Calculated properties

## Sr2PdIn2 (C2/m), (001) surface, 11.0 Å film
DFT (PBEsol) results
work function: 3.15 eV

## lanthanum yttrium selenide La₄YSe₅ (I4/mmm, no. 139), (1 1 0) face, d_slab = 8.9 Å
DFT-LDA results
work function: 2.70 eV

## Ni5Cu (P4/mmm), (110) surface, 6.9 Å film
r2SCAN meta-GGA results
work function: 4.85 eV

## barium copper germanide BaCuGe₃, (100)-cut slab, thickness ≈ 9 Å, indices referred to the ordered cell, Au substituted for the outermost Cu
r2SCAN meta-GGA results
work function: 3.66 eV

## YCoAl₂ intermetallic (Cmcm, no. 63), (0 0 1) face, d_slab = 7.0 Å
DFT (PBEsol) results
work function: 3.98 eV

## WReS4 (Pmmn), sheet, 1 layer
r2SCAN+rVV10 results
work function: 4.49 eV

## CrRu₅Al₄ intermetallic (P4/mmm, no. 123), (1 0 1) face, d_slab = 11.6 Å
DFT (PBEsol) results
work function: 4.05 eV

## hafnium silicide Hf₂Si (I4/mcm, no. 140), (1 0 0) face, d_slab = 13.0 Å
r2SCAN+SOC results
work function: 2.89 eV

## calcium yttrium sulfide CaYS₂ (P6₃/mmc, no. 194), (112̄0) face, d_slab = 5.8 Å
r2SCAN meta-GGA results
work function: 2.51 eV

## S₂Sc₆SeTe₃(0 1 0) (C2/m, no. 12), d_slab = 5.8 Å
v2-sregTM results
work function: 3.23 eV

## Y₅Pd₄In intermetallic (P4/mmm, no. 123), (1 1 0) face, d_slab = 9.9 Å
DFT (PBEsol) results
work function: 3.29 eV

## Ba₈Pt₃Pd₂ intermetallic (C2/m, no. 12), (1 1 0) face, d_slab = 22.9 Å
r2SCAN+rVV10+SOC results
remark: doubtful: the differences between the cells may be largely numerical noise or rounding
work function: 2.32 eV

## RhPtNi₂ intermetallic (I4̄m2, no. 119), (1 0 0) face, d_slab = 7.3 Å
TASK results
work function: 4.66 eV

## magnesium ruthenium phosphide Mg₂Ru₂P (P4/mbm, no. 127), (1 0 0) face, d_slab = 6.0 Å
HSEsol results
remark: doubtful: the k-mesh, or the interpolation on it, may be too coarse
work function: 3.52 eV

## Mg₂PtPd₃ intermetallic (Cmmm, no. 65), (0 1 0) face, d_slab = 18.2 Å
r2SCAN meta-GGA results
work function: 4.45 eV

## AsCCr₃(1 1 0) (Cmcm, no. 63), d_slab = 5.6 Å
DFT (PBEsol) results
remark: not the ground state
work function: 4.08 eV

## strontium tin antimonide Sr₂SnSb₂ (P4/mbm, no. 127), (1 0 0) face, d_slab = 4.1 Å
r2SCAN+SOC results
work function: 3.73 eV

## lithium niobium fluoride Li₂NbF₆ (P3̄1m, no. 162), (112̄0) face, d_slab = 9.9 Å
r2SCAN meta-GGA results
work function: 4.41 eV

## Sr₂Pt₂In intermetallic (C2/c, no. 15), (0 1 0) face, d_slab = 11.9 Å
HSE06 hybrid DFT results
work function: 3.00 eV

## Hf2Ni3CuAl2 (P3m1), (11-20) surface, 10.2 Å film
HSE12s results
work function: 4.38 eV

## Rh2Ge (Pnma), (100) surface, 8.1 Å film
DFT (PBEsol) results
work function: 4.58 eV

## Mg₃Sc₄Rh intermetallic (P4/mmm, no. 123), (1 1 0) face, d_slab = 9.2 Å
r2SCAN+D3(BJ)-ATM results
work function: 3.56 eV

## Ti2Ta2C3 (C2/m), (001) surface, 10.4 Å film
DFT (PBEsol) results
work function: 3.27 eV

## titanium tin oxide Ti₆Sn₂O (P3̄m1, no. 164), (0001) face, d_slab = 4.7 Å
r2SCAN meta-GGA results
work function: 4.44 eV

## V2CAs2 (R-3m), sheet, 2 layers
vdW-DF-cx results
work function: 5.16 eV

## CaRuGa₂ intermetallic (Pnma, no. 62), (0 0 1) face, d_slab = 8.8 Å
r2SCAN meta-GGA results
work function: 3.17 eV

## LaAgInGa intermetallic (F4̄3m, no. 216), (1 1 0) face, d_slab = 10.0 Å
HSE06 hybrid DFT results
remark: doubtful
work function: 3.61 eV

## LaPdCd intermetallic (P6̄2m, no. 189), (101̄0) face, d_slab = 6.6 Å
r2SCAN meta-GGA results
work function: 2.87 eV

## Ru₂Rh₃Pt₄ intermetallic (C2/m, no. 12), (1 0 0) face, d_slab = 10.9 Å
HISS results
work function: 5.16 eV

## zirconium niobium carbide ZrNb₂C₃ (Immm, no. 71), (0 1 0) face, d_slab = 6.8 Å
optB88-vdW results
work function: 3.71 eV

## Ta₃W₂Mo₂ intermetallic (P1̄, no. 2), (0 0 1) face, d_slab = 11.9 Å
TM results
work function: 4.44 eV

## SrCuSn₂ intermetallic (Cmcm, no. 63), (0 0 1) face, d_slab = 9.0 Å
r2SCAN meta-GGA results
work function: 3.96 eV